DFT results

formula & symmetry & case & method & remark & result \\
\hline
rhombohedral Mg3CdZn2S6 & #160 & P replacing S (P_S) (site 5 of 6), 1 in 18 & SevenNet-l3i5 (machine-learned potential) & - & substitution energy 1.9 eV \\
AgBrCl & - & neutral Br vacancy (V_Br) in a sheet, 36-atom cell & MS-PBEl & - & density of states within about 0.4 eV of the Fermi level 0.749 states/eV per atom \\
SnGe14Si & R3m & neutral H interstitial, 48-atom cell, from the pure elements & r²SCAN+rVV10 & doubtful: it includes the strain energy of another functional's geometry & defect formation energy 1.5 eV \\
pyrochlore-type In2Si2O7 & - & - & HISS & - & calculated widest gap near the Fermi level 4.976 eV; calculated gap between filled and empty levels 4.976 eV \\
Ti3AlC & Cmcm & - & r²SCAN+D3(BJ)-ATM & - & density of states within about 0.4 eV of the Fermi level 0.615 states/eV per atom \\
rhombohedral Eu2PI & #166 & (11-20)-oriented surface, 4.3 Å film & r2SCAN & - & surface energy 0.7 J/m2 \\
hexagonal PtCu3 & #194 & - & r2SCAN & - & lattice constant a 5.220 Å; lattice constant c 4.238 Å \\
CaNiCN & - & film with its surfaces parallel to the (100) planes, about 9 Å thick (on the ordered crystal's own axes) & HSE06 & - & density of states within about 0.2 eV of the Fermi level 0.307 states/eV per atom \\
KNa2LaCl6 & R3 & Mg substituting for Na (site 1 of 2), 1 in 6 & r2SCAN & - & net spin moment of the cell 1 μB; largest spin moment on one atom 0.414 μB \\
tetragonal InAlSb2 & #115 & (1 0 0)-oriented surface, 15.7 Å film & PBEsol & - & calculated smallest direct gap 0.658 eV \\
tetragonal In2GaAsSb2 & #119 & - & r2SCAN & - & lattice constant a 4.422 Å; lattice constant c 18.94 Å \\
cubic Mo3Ir & #223 & Pd replacing Ir (Pd_Ir), 1 in 8 & optB86b-vdW & - & density of states within about 0.4 eV of the Fermi level 1.099 states/eV per atom \\
rutile SnO2 & P42/mnm & Rh substituting for Sn, 1 in 16 & r2SCAN & - & substitution energy 3.4 eV \\
beta-MoB2 & - & N replacing B (N_B) (site 2 of 2), 1 in 16 & HSE06 & - & density of states within about 0.4 eV of the Fermi level 0.281 states/eV per atom \\
CrB-type HfAl & - & (1 1 0)-oriented surface, 12.3 Å film & r2SCAN & - & work function 3.2 eV \\
Zr6AuGa & Pm-3 & neutral He interstitial, 32-atom cell & r²SCAN+D3(BJ)-ATM & - & density of states within about 0.4 eV of the Fermi level 0.790 states/eV per atom \\
orthorhombic Ta2Ti3Nb4 & #69 & - & PET-MAD-S 1.6 (machine-learned potential) & - & bulk modulus 120 GPa \\
CsSe3 & P-1 & - & GW (G0W0@r²SCAN) & - & calculated band gap 2.5 eV \\
monoclinic BeCu3Se2Te2 & #5 & - & PET-MAD-S 1.6 (machine-learned potential) & - & shear modulus (Hill average) 15.56 GPa; Young's modulus (Hill average) 43.22 GPa; highest zone-centre vibration of the computed cell 504.2 cm⁻¹; energy of mixing from Be2SeTe and Cu2SeTe in the I-42d structure 27.18 meV/atom; Poisson's ratio (Hill average) 0.389; longitudinal speed of sound in a polycrystal 3.831 km/s \\
tetragonal TaNbSn & #107 & (1 1 0)-oriented surface, 12.4 Å film & LDA & - & calculated band gap 0.0 eV \\
Pt5PdTe9S3 & Cm & - & r²SCAN+D3(BJ) & - & density 8.851 g/cm³; mean distance to the nearest neighbour 2.567 Å; lattice constant a 6.713 Å; lattice constant b 11.64 Å; lattice constant c 11.38 Å; β of the conventional cell 101.0 ° \\
orthorhombic TiWB2 & #26 & - & PBEsol & - & bulk modulus 297 GPa \\
CaInN & - & (100) film, about 11 Å thick (on the ordered crystal's own axes), with Tl for the outermost In & PBEsol & - & work function 3.3 eV \\
trigonal CsMgTlCl6 & #149 & Se replacing Cl (Se_Cl), 1 in 18 & PBEsol & - & net spin moment of the cell 1 μB; largest spin moment on one atom 0.637 μB \\